According to r²SCAN, BiTi in contact with a-SiO₂ (remark: a learned potential made the glass) has an effective metal work function of 4.262 eV, a vacuum WF of the gate electrode with the dielectric removed of 4.274 eV and a W_sep (unrelaxed) of 0.101 J/m2.
At the r²SCAN+rVV10 level, P213 RhSi(100) on Fd-3m MgIn2S4(100) (remark: this method failed a lab check: work of separation) shows an ideal work of separation of 1.04 J/m2.
At the r²SCAN+rVV10 with HSE06 band edges level, rhombohedral perovskite-type LaAlO₃ (112̄0) with an Au (001) overlayer shows a Schottky barrier to the conduction band of 1.91 eV.
According to r²SCAN+rVV10, Ge₂As₂Te₅ (0001)/polar orthorhombic ZrO₂ (100) has an ideal work of separation of 0.37 J/m2, a closest atomic contact across the interface of 3.08 Å and an interfacial dipole energy of -0.42 eV.
According to r²SCAN, crystalline HfMoC₂ in contact with a-HfO₂, interfacial oxygen 2 nm⁻² (remark: a learned potential made the glass) has a vacuum WF of the gate electrode with the dielectric removed of 4.806 eV and a W_sep (unrelaxed) of 3.311 J/m2.
At the HSE06 with spin–orbit coupling level, the InSb₀.₁₂₅As₀.₈₇₅/AlSb interface (substrate: AlSb(001)) shows a conduction band offset of AlSb with respect to InSb0.125As0.875 of 1.456 eV, a valence band offset of InSb0.125As0.875 with respect to AlSb of -0.015 eV, a calculated energy gap of InSb0.125As0.875 of 0.102 eV and a calculated energy gap of AlSb of 1.543 eV.
According to r²SCAN+rVV10, V₃Sn (110)/CuAlSe₂ (101) (remark: this method failed a lab check: work of separation) has an ideal work of separation of 3.06 J/m2.
At the r²SCAN+rVV10 with HSE06 band edges level, the ZnSe₂ (100)/AcOBr (001) heterointerface shows a valence band offset of ZnSe₂ with respect to AcOBr of 2.07 eV and a conduction band offset of ZnSe₂ with respect to AcOBr of -1.46 eV.